DFT results

Q: What does MACE-MPA-0 (machine-learned potential) give for a CaLa2ZrO6(10-10) slab in R-3, rhombohedral (slab thickness = 6.9 Å)?
A: The surface energy σ is 0.84 J/m^2.

Q: What does SevenNet-0 (machine-learned potential) give for a Sr3PdCu(100) slab in P2_1/m, monoclinic (slab thickness = 14.1 Å)?
A: The surface energy σ is 0.31 J/m^2.

Q: What does HSE06 give for the (0001) surface of Co3PtNi3 in P63/m (10.2 Å film) (remark: doubtful: it includes the strain energy of another functional's geometry)?
A: The surface energy σ is 1.27 J/m^2.

Task: estimate the PBEsol result for a MgHg2Se3(100) slab in Imm2, orthorhombic (slab thickness = 10.8 Å).
Answer: surface energy σ 0.29 J/m^2

Q: What does HISS+SOC give for the (001) surface of Hf2N in Pnnm (6.4 Å film) (remark: doubtful: it includes the strain energy of another functional's geometry)?
A: The surface energy σ is 2.63 J/m^2.

Q: What does r2SCAN+SOC give for an Au8Sb(110) slab in I4/mmm, tetragonal (slab thickness = 12.6 Å) (remark: doubtful: it includes the strain energy of another functional's geometry)?
A: The surface energy σ is 1.13 J/m^2.

Q: What does SCAN+rVV10 give for an IrAsTe(010) slab in P2_1/c, monoclinic (slab thickness = 12.3 Å) (remark: doubtful: it includes the strain energy of another functional's geometry)?
A: The surface energy σ is 1.53 J/m^2.

Task: estimate the HSE06 result for an AgSn(100) slab in I4/m, tetragonal (slab thickness = 15.9 Å) (remark: doubtful: it includes the strain energy of another functional's geometry).
Answer: surface energy σ 0.56 J/m^2